Relaxed structures from a DFT study of an adatom of Al on free-standing monolayer SnS (puckered)

They can include metastable forms and reference structures, such as a clean host or a free molecule. Learned potentials proposed many of the starting structures, and made any amorphous part.

A slab (AlS50Sn50, charge -2, net moment 1 μB), relaxed in r2SCAN+rVV10:
101
Lattice="19.7938 0 0 0 21.7673 0 0 0 19" pbc="T T F"
Sn 7.92 8.702 7.043
Sn 11.869 8.705 7.042
Sn 7.927 13.013 7.023
Sn 11.862 13.008 7.019
Sn 3.963 8.717 7.111
Sn 15.827 8.718 7.108
Sn 3.965 4.339 7.231
Sn 7.899 4.278 7.238
Sn 11.892 4.28 7.237
Sn 15.826 4.342 7.229
Sn -0.001 8.742 7.153
Sn 3.945 13.111 7.164
Sn 15.842 13.108 7.159
Sn 19.791 13.161 7.244
Sn -0.001 4.357 7.27
Sn 7.916 17.436 7.279
Sn 11.876 17.436 7.278
S 9.892 11.207 7.39
Sn 3.981 17.373 7.404
Sn 15.806 17.364 7.397
Sn 7.842 21.737 7.446
Sn 11.952 21.738 7.446
S 5.926 6.976 7.54
S 9.893 6.963 7.491
S 13.863 6.979 7.538
S 5.916 11.329 7.465
S 13.87 11.321 7.461
Sn 0.001 21.621 7.461
S 1.975 7.004 7.587
S 17.818 7.004 7.585
S 1.967 11.37 7.573
S 17.824 11.37 7.57
S 6.014 15.611 7.572
S 13.774 15.605 7.569
S 9.896 15.714 7.586
Sn 19.787 17.5 7.642
Sn 3.803 21.706 7.615
Sn 15.99 21.708 7.611
S 9.896 2.564 7.721
S 5.912 2.58 7.762
S 13.878 2.583 7.76
S 1.996 2.684 7.773
S 17.795 2.688 7.771
S 1.965 15.676 7.794
S 17.82 15.665 7.787
S 9.897 20.057 7.813
S 5.848 20.021 7.928
S 13.947 20.022 7.926
S 1.866 20.009 8.295
S 17.925 20.013 8.289
S 7.91 9.172 9.544
S 11.877 9.171 9.543
S 7.973 13.355 9.526
S 11.817 13.351 9.523
S 3.974 9.199 9.618
S 15.818 9.2 9.615
S 3.979 4.908 9.733
S 7.929 4.879 9.714
S 11.862 4.882 9.713
S 15.811 4.911 9.73
S -0.002 9.203 9.669
S 15.781 13.447 9.68
S 4.005 13.456 9.685
S 0 4.933 9.775
S 19.791 13.46 9.785
S 7.943 17.781 9.829
S 11.852 17.782 9.828
S 19.789 0.85 9.871
S 4.151 17.465 9.917
S 15.643 17.46 9.91
S 7.909 0.47 9.95
S 11.886 0.47 9.951
Sn 9.895 6.647 10.04
Sn 5.971 10.95 10.011
Sn 9.895 10.963 9.954
Sn 13.82 10.951 10.009
S 3.923 0.562 10.087
S 15.869 0.564 10.085
Sn 1.999 6.655 10.127
Sn 5.971 6.65 10.082
Sn 13.82 6.654 10.08
Sn 17.793 6.656 10.125
Sn 1.995 10.937 10.093
Sn 17.794 10.94 10.09
Sn 9.897 15.055 10.077
Sn 5.916 15.257 10.132
Sn 13.876 15.25 10.129
S 19.778 17.47 10.22
Sn 5.942 2.243 10.314
Sn 9.897 2.205 10.265
Sn 13.851 2.245 10.313
Sn 1.988 15.208 10.311
Sn 17.799 15.211 10.309
Sn 9.898 19.511 10.303
Sn 2.046 2.44 10.37
Sn 17.743 2.443 10.369
Sn 5.872 19.364 10.4
Sn 13.925 19.362 10.396
Sn 18.118 19.569 10.844
Sn 1.666 19.565 10.851
Al 0.001 21.545 11.981

A slab (AlS50Sn50, charge +2, net moment 1 μB), relaxed in HSE06:
101
Lattice="19.8228 0 0 0 22.1929 0 0 0 19" pbc="T T F"
Sn 0.062 4.541 7.596
Sn 15.798 4.54 7.596
Sn 0.034 8.9 7.608
Sn 15.826 8.9 7.608
Sn 15.837 13.25 7.641
Sn 0.022 13.251 7.641
Sn 0.03 17.635 7.645
Sn 15.829 17.636 7.646
Sn 15.872 0.042 7.712
Sn 19.811 0.038 7.71
Sn 3.985 4.405 7.704
Sn 7.928 4.403 7.717
Sn 11.871 4.407 7.702
Sn 4.007 8.844 7.668
Sn 7.929 8.797 7.702
Sn 11.852 8.842 7.67
Sn 4 13.27 7.695
Sn 7.931 13.276 7.725
Sn 11.86 13.269 7.695
Sn 3.973 17.758 7.747
Sn 11.888 17.761 7.749
Sn 3.973 0.043 7.759
Sn 11.885 0.045 7.759
Sn 7.931 17.767 7.762
Sn 7.929 22.176 7.75
S 17.84 20.404 7.886
S 17.842 2.872 7.99
S 17.841 7.17 7.973
S 17.841 11.526 8.024
S 1.948 2.698 8.126
S 13.911 2.699 8.126
S 2.004 7.128 8.056
S 5.944 7.062 8.105
S 9.915 7.06 8.105
S 13.857 7.125 8.056
S 2.013 11.528 8.058
S 5.968 11.528 8.117
S 9.894 11.525 8.117
S 13.846 11.527 8.058
S 17.841 15.949 8.059
S 1.999 15.97 8.121
S 5.94 16.032 8.147
S 9.923 16.035 8.148
S 13.861 15.97 8.122
S 1.938 20.516 8.123
S 13.923 20.521 8.124
S 5.944 2.672 8.151
S 9.913 2.674 8.151
S 5.922 20.47 8.172
S 9.937 20.471 8.172
S 15.896 5.005 10.146
S 19.788 5.006 10.145
S 0.001 9.331 10.148
S 15.858 9.33 10.148
S 3.926 4.89 10.242
S 11.932 4.889 10.242
S 3.966 9.303 10.208
S 7.93 9.272 10.238
S 11.896 9.3 10.21
S 0.004 13.702 10.18
S 3.975 13.734 10.234
S 11.886 13.733 10.234
S 15.855 13.701 10.18
S 15.872 18.18 10.214
S 19.809 18.179 10.213
S 3.925 0.538 10.3
S 7.929 0.466 10.287
S 11.931 0.543 10.3
S 15.979 0.625 10.269
S 19.708 0.618 10.266
S 7.928 4.892 10.254
S 7.932 13.778 10.256
S 7.93 18.237 10.298
S 3.916 18.266 10.276
S 11.946 18.27 10.278
Sn 17.841 19.677 10.267
Sn 17.836 2.985 10.512
Sn 17.843 6.877 10.51
Sn 5.963 6.631 10.639
Sn 9.891 6.631 10.639
Sn 2.038 6.749 10.585
Sn 13.82 6.749 10.585
Sn 5.96 11.029 10.641
Sn 9.901 11.027 10.641
Sn 1.996 11.067 10.588
Sn 13.864 11.066 10.589
Sn 17.841 11.084 10.559
Sn 1.993 15.423 10.638
Sn 13.867 15.423 10.639
Sn 17.841 15.408 10.592
Sn 1.994 20.027 10.637
Sn 13.867 20.03 10.638
Sn 5.978 2.216 10.687
Sn 9.876 2.218 10.687
Sn 2.095 2.414 10.661
Sn 13.755 2.423 10.66
Sn 5.949 15.497 10.664
Sn 9.912 15.497 10.664
Sn 5.947 19.966 10.695
Sn 9.912 19.967 10.695
Al 17.842 22.122 11.404

A slab (AlS50Sn50, charge +2, net moment 1 μB), relaxed in HSE06:
101
Lattice="19.8228 0 0 0 22.1929 0 0 0 19" pbc="T T F"
Sn 0.063 4.532 7.597
Sn 15.799 4.53 7.595
Sn 0.033 8.885 7.639
Sn 15.824 8.886 7.639
Sn 15.869 0.025 7.706
Sn 19.811 0.029 7.707
Sn 3.989 4.405 7.721
Sn 7.933 4.404 7.744
Sn 11.876 4.399 7.721
Sn 4.001 8.831 7.712
Sn 11.859 8.833 7.71
Sn 0.023 13.231 7.672
Sn 15.837 13.232 7.672
Sn 3.997 13.252 7.735
Sn 11.86 13.253 7.734
Sn 0.032 17.616 7.653
Sn 15.828 17.617 7.653
Sn 3.977 0.039 7.763
Sn 11.881 0.037 7.763
Sn 7.931 8.794 7.755
Sn 7.928 13.26 7.771
Sn 3.977 17.744 7.764
Sn 7.928 17.747 7.781
Sn 11.879 17.744 7.763
Sn 7.928 22.173 7.756
S 17.842 20.389 7.89
S 17.841 2.862 7.992
S 17.84 7.16 8.001
S 1.952 2.695 8.136
S 13.911 2.692 8.138
S 2.002 7.109 8.094
S 5.945 7.052 8.147
S 9.916 7.054 8.147
S 13.856 7.113 8.095
S 2.015 11.51 8.096
S 13.845 11.512 8.096
S 17.841 11.508 8.053
S 17.842 15.931 8.067
S 2.004 15.955 8.132
S 13.855 15.957 8.131
S 1.938 20.511 8.122
S 13.919 20.505 8.12
S 5.949 2.671 8.166
S 9.915 2.668 8.168
S 5.966 11.507 8.158
S 9.891 11.51 8.158
S 5.939 16.017 8.172
S 9.916 16.015 8.171
S 5.922 20.467 8.178
S 9.934 20.466 8.179
S 15.898 4.986 10.146
S 19.783 4.983 10.149
S 0 9.309 10.18
S 15.858 9.31 10.18
S 0.005 13.694 10.208
S 15.854 13.695 10.207
S 15.87 18.168 10.216
S 19.813 18.169 10.216
S 3.926 0.534 10.305
S 7.93 0.456 10.294
S 11.937 0.529 10.305
S 15.983 0.618 10.263
S 19.698 0.625 10.264
S 3.923 4.866 10.266
S 7.933 4.875 10.286
S 11.939 4.864 10.265
S 3.962 9.283 10.253
S 7.929 9.258 10.293
S 11.896 9.287 10.251
S 3.973 13.727 10.273
S 11.885 13.728 10.272
S 7.928 13.766 10.302
S 7.928 18.236 10.313
S 3.916 18.265 10.291
S 11.94 18.263 10.29
Sn 17.842 19.662 10.272
Sn 17.846 2.949 10.519
Sn 17.839 6.848 10.537
Sn 2.029 6.72 10.621
Sn 13.834 6.717 10.621
Sn 1.992 11.046 10.626
Sn 13.866 11.048 10.626
Sn 17.84 11.062 10.589
Sn 17.841 15.403 10.604
Sn 1.996 20.023 10.637
Sn 13.862 20.022 10.635
Sn 5.983 2.207 10.7
Sn 9.882 2.203 10.701
Sn 2.105 2.416 10.673
Sn 13.764 2.408 10.674
Sn 5.965 6.613 10.677
Sn 9.902 6.611 10.677
Sn 5.955 11.015 10.682
Sn 9.904 11.017 10.682
Sn 1.989 15.42 10.654
Sn 13.868 15.421 10.652
Sn 5.947 15.491 10.692
Sn 9.91 15.491 10.691
Sn 5.95 19.969 10.702
Sn 9.908 19.968 10.703
Al 17.841 22.108 11.405

A slab (AlS50Sn50, charge +1), relaxed in HSE06:
101
Lattice="19.8228 0 0 0 22.1929 0 0 0 19" pbc="T T F"
Sn 0.009 0.032 7.21
Sn 0.01 17.615 7.22
Sn 3.999 0.071 7.333
Sn 15.842 0.069 7.329
Sn 0.01 4.491 7.329
Sn 4.004 4.455 7.323
Sn 15.837 4.455 7.32
Sn 0.01 8.856 7.333
Sn 15.847 8.854 7.348
Sn 0.009 13.239 7.321
Sn 3.991 13.265 7.35
Sn 15.85 13.265 7.348
Sn 15.872 17.734 7.348
Sn 7.949 22.185 7.344
Sn 11.893 22.184 7.342
Sn 7.949 4.42 7.36
Sn 11.891 4.419 7.359
Sn 7.951 8.846 7.374
Sn 11.89 8.845 7.372
Sn 3.995 8.856 7.352
Sn 7.945 13.303 7.39
Sn 11.897 13.302 7.389
Sn 3.971 17.734 7.35
Sn 7.936 17.772 7.384
Sn 11.906 17.772 7.383
S 1.951 20.508 7.589
S 17.892 20.507 7.589
S 1.998 2.735 7.707
S 5.957 2.682 7.741
S 13.884 2.682 7.739
S 17.844 2.737 7.705
S 2.004 7.121 7.727
S 17.84 7.12 7.725
S 2.003 11.53 7.734
S 17.839 11.529 7.732
S 2.012 15.959 7.708
S 17.831 15.959 7.707
S 5.933 20.479 7.734
S 13.908 20.477 7.731
S 9.92 2.672 7.755
S 5.97 7.111 7.759
S 9.92 7.097 7.769
S 13.87 7.109 7.755
S 5.981 11.549 7.77
S 13.861 11.548 7.767
S 9.921 11.578 7.791
S 5.934 16.038 7.783
S 9.92 16.044 7.782
S 13.908 16.039 7.782
S 9.921 20.442 7.756
S 0.01 18.172 9.736
S 0.009 0.625 9.796
S 0.009 13.74 9.846
S 3.94 0.494 9.869
S 7.932 0.46 9.876
S 11.91 0.46 9.874
S 15.901 0.493 9.864
S 0.01 4.923 9.86
S 3.97 4.899 9.857
S 7.937 4.879 9.891
S 11.904 4.879 9.89
S 15.871 4.9 9.854
S 0.009 9.316 9.86
S 3.981 9.326 9.88
S 7.946 9.321 9.904
S 11.896 9.319 9.902
S 15.861 9.323 9.876
S 3.973 13.755 9.876
S 7.933 13.813 9.916
S 11.909 13.813 9.914
S 15.87 13.754 9.874
S 3.9 18.307 9.89
S 7.909 18.27 9.906
S 11.933 18.27 9.904
S 15.944 18.309 9.887
Sn 1.933 19.927 10.049
Sn 17.911 19.928 10.049
Sn 2.091 2.375 10.232
Sn 17.747 2.373 10.23
Sn 1.983 15.466 10.24
Sn 17.858 15.466 10.239
Sn 5.969 2.207 10.266
Sn 9.921 2.2 10.278
Sn 13.871 2.208 10.263
Sn 5.973 6.63 10.281
Sn 9.921 6.617 10.293
Sn 13.87 6.631 10.278
Sn 1.997 6.667 10.253
Sn 17.844 6.667 10.252
Sn 1.993 11.054 10.264
Sn 5.962 11.057 10.292
Sn 9.922 11.052 10.31
Sn 13.881 11.055 10.289
Sn 17.846 11.054 10.261
Sn 5.944 15.504 10.298
Sn 13.898 15.503 10.297
Sn 9.921 15.553 10.302
Sn 5.959 20.045 10.263
Sn 9.922 19.982 10.288
Sn 13.884 20.046 10.26
Al 0.011 21.494 11.79

A slab (AlS50Sn50, charge +1), relaxed in HSE06:
101
Lattice="19.8228 0 0 0 22.1929 0 0 0 19" pbc="T T F"
Sn 0.055 4.529 7.324
Sn 15.803 4.529 7.323
Sn 3.957 0.036 7.443
Sn 11.903 0.036 7.443
Sn 15.883 0.057 7.379
Sn 19.799 0.057 7.379
Sn 3.974 4.423 7.438
Sn 11.886 4.422 7.438
Sn 7.93 8.843 7.446
Sn 0.026 8.906 7.373
Sn 4.004 8.872 7.42
Sn 11.855 8.873 7.42
Sn 15.833 8.906 7.373
Sn 0.017 13.283 7.393
Sn 3.989 13.308 7.436
Sn 11.87 13.309 7.437
Sn 15.842 13.283 7.393
Sn 0.014 17.686 7.369
Sn 15.845 17.686 7.37
Sn 7.93 0.007 7.456
Sn 7.93 4.421 7.451
Sn 7.93 13.323 7.461
Sn 3.964 17.781 7.453
Sn 7.93 17.793 7.47
Sn 11.896 17.782 7.454
S 17.841 2.839 7.637
S 17.841 20.461 7.604
S 17.841 7.171 7.729
S 1.957 2.707 7.828
S 5.942 2.684 7.849
S 9.918 2.684 7.849
S 13.903 2.707 7.829
S 5.954 7.103 7.837
S 9.905 7.103 7.837
S 2.008 7.154 7.791
S 13.851 7.155 7.792
S 2.009 11.561 7.802
S 5.965 11.578 7.849
S 9.895 11.578 7.849
S 13.851 11.561 7.802
S 17.841 11.557 7.775
S 1.991 16.007 7.827
S 13.868 16.007 7.827
S 17.841 15.975 7.775
S 1.932 20.516 7.8
S 13.928 20.515 7.801
S 5.937 16.06 7.856
S 9.922 16.06 7.856
S 5.929 20.481 7.853
S 9.931 20.481 7.853
S 16.014 0.586 9.935
S 19.668 0.587 9.935
S 15.875 4.974 9.863
S 19.807 4.974 9.864
S 0.002 9.349 9.904
S 15.857 9.349 9.904
S 0.002 13.755 9.921
S 15.858 13.756 9.922
S 15.887 18.227 9.909
S 19.796 18.228 9.908
S 3.915 0.507 9.978
S 7.93 0.484 9.986
S 11.944 0.506 9.978
S 3.945 4.906 9.964
S 7.93 4.891 9.981
S 11.914 4.906 9.965
S 3.973 9.339 9.951
S 7.93 9.328 9.973
S 11.886 9.34 9.951
S 3.967 13.791 9.965
S 7.929 13.829 9.986
S 11.892 13.791 9.965
S 3.915 18.294 9.976
S 7.93 18.271 9.996
S 11.945 18.295 9.977
Sn 17.841 19.845 10.046
Sn 17.839 2.686 10.176
Sn 2.005 6.699 10.314
Sn 13.854 6.699 10.314
Sn 17.841 6.765 10.256
Sn 1.991 11.082 10.326
Sn 13.868 11.082 10.327
Sn 17.841 11.09 10.303
Sn 1.981 15.49 10.347
Sn 13.879 15.49 10.348
Sn 17.842 15.477 10.307
Sn 1.963 20.033 10.317
Sn 13.897 20.033 10.318
Sn 5.945 2.219 10.375
Sn 9.915 2.218 10.375
Sn 1.976 2.283 10.355
Sn 13.884 2.281 10.356
Sn 5.952 6.634 10.363
Sn 9.907 6.634 10.363
Sn 5.955 11.069 10.369
Sn 9.904 11.07 10.369
Sn 5.943 15.547 10.374
Sn 9.916 15.547 10.374
Sn 5.939 20.003 10.377
Sn 9.921 20.003 10.377
Al 17.846 0.002 11.677

A slab (AlS50Sn50, net moment 1 μB), relaxed in HSE06:
101
Lattice="19.8228 0 0 0 22.1929 0 0 0 19" pbc="T T F"
Sn -0.001 8.866 7.246
Sn 3.988 8.859 7.249
Sn -0.001 13.268 7.235
Sn 3.975 13.279 7.233
Sn 7.936 13.289 7.24
Sn 11.885 13.29 7.241
Sn 15.846 13.281 7.236
Sn -0.002 0.006 7.251
Sn 4.001 4.449 7.279
Sn 7.937 4.397 7.31
Sn 11.888 4.396 7.311
Sn 15.823 4.446 7.282
Sn -0.001 4.484 7.296
Sn 7.948 8.856 7.257
Sn 11.878 8.856 7.258
Sn 15.835 8.86 7.251
Sn -0.001 17.667 7.285
Sn 3.971 17.712 7.298
Sn 15.85 17.709 7.3
Sn 7.927 17.756 7.284
Sn 11.895 17.753 7.283
Sn 7.912 22.168 7.339
Sn 11.914 22.166 7.341
Sn 3.935 0.025 7.375
Sn 15.887 0.02 7.379
S 1.993 7.133 7.642
S 17.831 7.133 7.644
S 1.991 11.538 7.617
S 5.96 11.548 7.622
S 9.91 11.536 7.626
S 13.862 11.549 7.624
S 17.832 11.539 7.619
S 17.836 15.95 7.64
S 1.987 15.953 7.64
S 5.955 15.981 7.617
S 9.909 16.03 7.646
S 13.864 15.977 7.616
S 5.946 2.67 7.712
S 9.912 2.656 7.71
S 13.879 2.669 7.714
S 1.996 2.754 7.694
S 17.829 2.752 7.697
S 5.963 7.118 7.657
S 9.913 7.107 7.66
S 13.861 7.119 7.659
S 9.912 20.432 7.702
S 1.9 20.477 7.702
S 5.896 20.457 7.722
S 13.927 20.454 7.726
S 17.924 20.475 7.714
S 0.003 0.709 9.796
S 3.974 4.944 9.8
S 7.935 4.912 9.823
S 11.89 4.912 9.823
S 15.851 4.943 9.802
S 0.001 4.971 9.815
S 0 9.345 9.766
S 3.976 9.35 9.767
S 7.934 9.345 9.776
S 11.888 9.346 9.777
S 15.846 9.351 9.769
S 0.001 13.722 9.759
S 3.977 13.746 9.755
S 15.845 13.748 9.757
S 7.933 13.774 9.756
S 11.886 13.774 9.757
S 0 18.059 9.84
S 3.953 18.136 9.824
S 15.864 18.123 9.825
S 7.907 18.207 9.812
S 11.913 18.202 9.812
S 7.924 0.447 9.86
S 11.899 0.447 9.862
S 3.919 0.514 9.892
S 15.904 0.514 9.895
Sn 1.988 11.089 10.143
Sn 5.957 11.091 10.15
Sn 17.835 11.089 10.145
Sn 5.932 15.522 10.144
Sn 13.89 15.525 10.144
Sn 5.955 2.196 10.238
Sn 9.912 2.179 10.234
Sn 13.868 2.196 10.24
Sn 2.074 2.42 10.23
Sn 17.751 2.417 10.232
Sn 1.996 6.71 10.171
Sn 5.974 6.672 10.184
Sn 9.913 6.652 10.188
Sn 13.85 6.671 10.185
Sn 17.828 6.71 10.172
Sn 9.911 11.091 10.153
Sn 13.865 11.092 10.152
Sn 1.984 15.463 10.163
Sn 9.91 15.498 10.163
Sn 17.84 15.464 10.164
Sn 1.859 19.884 10.182
Sn 5.901 19.904 10.228
Sn 9.913 19.926 10.214
Sn 13.924 19.895 10.231
Sn 17.966 19.885 10.195
Al 0.009 21.564 11.767

A slab (AlS50Sn50, net moment 1 μB), relaxed in HSE06:
101
Lattice="19.8228 0 0 0 22.1929 0 0 0 19" pbc="T T F"
Sn 15.878 0.016 7.389
Sn 19.804 0.016 7.388
Sn 0.057 4.503 7.361
Sn 15.801 4.503 7.361
Sn 0.042 8.894 7.377
Sn 15.817 8.894 7.378
Sn 0.037 13.274 7.377
Sn 4.026 13.307 7.447
Sn 11.833 13.308 7.447
Sn 15.822 13.274 7.378
Sn 0.031 17.672 7.359
Sn 15.828 17.672 7.36
Sn 3.968 0.036 7.489
Sn 7.93 0.023 7.52
Sn 11.891 0.036 7.49
Sn 3.981 4.419 7.496
Sn 7.93 4.422 7.526
Sn 11.878 4.418 7.497
Sn 7.93 8.839 7.5
Sn 4.033 8.865 7.454
Sn 11.826 8.865 7.454
Sn 7.93 13.332 7.492
Sn 3.992 17.784 7.47
Sn 7.93 17.803 7.504
Sn 11.868 17.784 7.47
S 17.841 20.417 7.577
S 17.841 2.813 7.663
S 17.841 7.175 7.722
S 17.841 11.559 7.739
S 17.841 15.961 7.729
S 1.95 2.682 7.848
S 13.91 2.682 7.849
S 2.012 7.139 7.799
S 13.847 7.139 7.8
S 2.027 11.55 7.781
S 13.832 11.55 7.782
S 2.011 15.989 7.797
S 13.848 15.988 7.798
S 1.944 20.478 7.787
S 13.915 20.478 7.787
S 5.937 2.655 7.894
S 9.923 2.654 7.894
S 5.958 7.058 7.871
S 9.902 7.058 7.871
S 5.975 11.542 7.858
S 9.884 11.542 7.858
S 5.951 16.033 7.859
S 9.908 16.033 7.859
S 5.934 20.464 7.879
S 9.925 20.464 7.879
S 16.01 0.493 9.944
S 19.672 0.494 9.943
S 19.784 4.95 9.898
S 15.898 4.95 9.899
S 15.862 9.35 9.902
S 19.821 9.35 9.902
S 0.003 13.74 9.9
S 15.856 13.74 9.901
S 15.889 18.174 9.898
S 19.793 18.174 9.897
S 3.887 0.476 10.02
S 7.93 0.473 10.047
S 11.972 0.476 10.021
S 3.919 4.887 10.018
S 7.93 4.871 10.05
S 11.94 4.888 10.018
S 3.963 9.326 9.978
S 7.929 9.313 10.02
S 11.896 9.326 9.979
S 3.967 13.778 9.971
S 7.929 13.818 10.013
S 11.892 13.778 9.971
S 3.91 18.266 9.989
S 7.929 18.258 10.028
S 11.949 18.266 9.989
Sn 17.841 19.821 10.025
Sn 17.842 2.699 10.2
Sn 17.841 6.803 10.249
Sn 1.974 6.713 10.32
Sn 13.886 6.712 10.32
Sn 1.977 11.101 10.305
Sn 13.882 11.1 10.305
Sn 17.841 11.125 10.266
Sn 1.97 15.498 10.316
Sn 13.89 15.498 10.317
Sn 17.841 15.494 10.26
Sn 1.93 20.028 10.305
Sn 13.929 20.028 10.305
Sn 5.914 2.191 10.413
Sn 9.945 2.19 10.414
Sn 1.911 2.266 10.368
Sn 13.949 2.264 10.369
Sn 5.93 6.61 10.395
Sn 9.929 6.61 10.395
Sn 5.944 11.057 10.377
Sn 9.914 11.057 10.377
Sn 5.934 15.537 10.375
Sn 9.925 15.537 10.376
Sn 5.919 19.979 10.396
Sn 9.94 19.979 10.396
Al 17.842 22.152 11.641

A slab (AlS50Sn50, charge -1), relaxed in HSE06:
101
Lattice="19.8228 0 0 0 22.1929 0 0 0 19" pbc="T T F"
Sn 7.903 13.116 7.246
Sn 7.923 8.775 7.342
Sn 3.933 8.803 7.387
Sn 11.91 8.831 7.409
Sn 3.948 13.197 7.379
Sn 11.883 13.255 7.424
Sn 15.855 8.879 7.531
Sn 19.809 8.855 7.518
S 5.903 11.357 7.623
S 9.909 11.405 7.637
Sn 19.79 13.377 7.625
Sn 3.968 4.333 7.716
Sn 7.933 4.34 7.665
Sn 11.884 4.338 7.718
Sn 15.877 13.408 7.653
Sn 7.915 17.683 7.678
Sn 0.013 4.46 7.792
Sn 15.833 4.46 7.8
S 5.885 7.052 7.805
S 9.969 7.067 7.818
S 1.907 11.554 7.811
S 13.933 11.595 7.836
S 9.822 15.871 7.844
Sn 11.84 17.62 7.8
Sn 3.973 17.676 7.768
S 1.934 7.083 7.928
S 13.901 7.112 7.936
S 17.835 11.59 7.94
S 5.959 15.927 7.852
S 17.825 7.121 7.977
S 1.985 15.948 8.082
S 13.866 15.922 8.122
Sn 7.96 22.115 8.06
S 5.96 2.646 8.233
S 9.904 2.65 8.243
Sn 0.035 17.786 8.214
Sn 15.808 17.779 8.24
Sn 3.889 22.167 8.202
S 1.933 2.664 8.342
S 13.911 2.67 8.348
S 17.844 16.062 8.346
Sn 11.987 22.116 8.256
Sn 15.863 22.173 8.35
Sn 19.755 -0.001 8.391
S 17.838 2.815 8.386
S 5.9 20.458 8.434
S 9.986 20.418 8.493
S 1.894 20.528 8.883
S 13.963 20.506 8.987
S 17.807 20.515 9.412
S 7.879 13.49 9.739
S 7.92 9.274 9.82
S 3.94 9.344 9.875
S 11.894 9.39 9.896
S 4.046 13.532 9.873
S 11.759 13.543 9.919
S 0.005 9.368 10.02
S 15.839 9.388 10.034
S 7.927 5.095 10.103
S 3.968 5.025 10.17
S 11.884 5.031 10.173
Sn 5.964 11.125 10.19
Sn 9.89 11.169 10.203
S 0.034 13.687 10.164
S 15.846 13.697 10.195
S 7.909 17.974 10.244
S 0.003 5.11 10.264
S 15.836 5.121 10.268
Sn 2.019 11.133 10.341
Sn 5.967 15.253 10.35
S 11.663 17.668 10.308
S 4.114 17.843 10.292
Sn 5.975 6.861 10.364
Sn 9.873 6.861 10.372
Sn 17.837 11.127 10.444
Sn 13.829 11.171 10.36
Sn 9.896 15.336 10.38
S 7.932 0.534 10.539
Sn 2.039 6.866 10.472
Sn 13.813 6.872 10.48
Sn 17.835 6.909 10.523
Sn 2.011 15.462 10.622
S 4.025 0.696 10.658
S 11.828 0.709 10.692
S 15.882 1.002 10.723
Sn 13.861 15.527 10.684
S 0.288 17.684 10.735
S 19.791 0.987 10.772
Sn 6.05 2.356 10.8
Sn 9.807 2.364 10.812
Sn 17.844 15.357 10.799
S 15.608 17.625 10.757
Sn 5.947 19.609 10.841
Sn 2.235 2.615 10.881
Sn 13.612 2.626 10.891
Sn 17.849 2.869 10.935
Sn 9.956 19.52 10.889
Sn 2.013 19.548 11.27
Al 16.455 21.053 11.415
Sn 14.101 19.642 11.457
Sn 19.104 20.883 11.754

A slab (AlS50Sn50, charge -1), relaxed in HSE06:
101
Lattice="19.8228 0 0 0 22.1929 0 0 0 19" pbc="T T F"
Sn 7.944 8.883 7.124
Sn 11.89 8.883 7.123
Sn 7.946 13.271 7.108
Sn 11.887 13.265 7.104
Sn 0.007 8.893 7.176
Sn 3.99 8.876 7.153
Sn 15.847 8.878 7.153
Sn 3.966 13.343 7.191
Sn 15.868 13.338 7.189
Sn 0.007 13.35 7.233
Sn 4.008 4.45 7.259
Sn 7.942 4.379 7.271
Sn 11.895 4.38 7.272
Sn 0.006 4.489 7.282
Sn 15.826 4.453 7.259
Sn 11.891 17.75 7.284
Sn 7.947 17.752 7.283
S 9.913 11.465 7.436
Sn 4.013 17.713 7.397
Sn 15.818 17.702 7.393
Sn 0.001 22.187 7.365
Sn 7.879 22.16 7.435
Sn 11.959 22.159 7.436
S 9.916 7.15 7.531
S 5.927 11.578 7.497
S 13.907 11.573 7.494
S 6.019 15.941 7.549
S 13.811 15.93 7.55
Sn 0.003 17.769 7.487
Sn 15.949 22.186 7.546
S 5.952 7.133 7.552
S 13.882 7.138 7.553
S 1.99 7.156 7.569
S 17.848 7.157 7.569
S 1.989 11.591 7.553
S 17.847 11.589 7.553
S 9.919 16.023 7.581
Sn 3.879 22.183 7.55
S 9.919 2.644 7.708
S 5.953 2.681 7.73
S 13.884 2.684 7.733
S 2.006 2.786 7.731
S 17.828 2.79 7.729
S 1.972 16.002 7.714
S 17.859 15.995 7.713
S 9.919 20.46 7.764
S 5.865 20.448 7.862
S 13.972 20.447 7.862
S 1.851 20.487 8.006
S 17.97 20.482 7.992
S 7.924 9.378 9.63
S 11.908 9.378 9.629
S 7.977 13.666 9.61
S 11.857 13.66 9.605
S 0.007 9.382 9.691
S 3.982 9.377 9.661
S 15.854 9.378 9.661
S 4.001 13.767 9.716
S 15.831 13.759 9.714
S 0.007 5.047 9.783
S 3.991 5.013 9.759
S 7.954 4.989 9.753
S 11.882 4.991 9.754
S 15.845 5.018 9.76
S 0.006 13.717 9.763
S 7.957 18.156 9.822
S 11.882 18.158 9.823
S 7.93 0.492 9.936
S 11.908 0.491 9.938
S 0.006 0.872 9.851
S 4.137 17.884 9.909
S 15.689 17.866 9.905
S 3.934 0.621 10.026
S 15.905 0.621 10.024
Sn 5.977 11.13 10.028
Sn 13.857 11.129 10.026
Sn 9.917 11.164 9.983
Sn 9.917 6.746 10.069
Sn 2.012 6.778 10.103
Sn 5.995 6.756 10.084
Sn 13.841 6.759 10.086
Sn 17.824 6.78 10.103
Sn 2.003 11.117 10.067
Sn 17.835 11.118 10.068
Sn 9.918 15.364 10.078
Sn 5.936 15.577 10.097
Sn 13.893 15.567 10.098
S 19.819 17.96 10.088
Sn 9.919 2.221 10.243
Sn 17.823 15.445 10.216
Sn 2.008 15.451 10.216
Sn 5.977 2.271 10.273
Sn 13.862 2.271 10.275
Sn 2.084 2.534 10.285
Sn 17.757 2.532 10.285
Sn 5.897 19.756 10.334
Sn 13.946 19.752 10.333
Sn 9.918 19.889 10.253
Sn 1.613 19.945 10.514
Sn 18.176 19.932 10.496
Al 19.787 21.852 11.896
